Computed values

DFT-r2SCAN gives Ga2Ir4FeMg (#123) a DOS(EF) of 0.16 per eV per atom.
DFT-r2SCAN gives TiMgB4 (#191) a DOS(EF) of 0.13 per eV per atom.
DFT-r2SCAN gives Au4AgBa5 (#123) a DOS(EF) of 0.87 per eV per atom.
DFT-r2SCAN predicts that AgScGe (#187) has a DOS(EF) of 0.15 per eV per atom.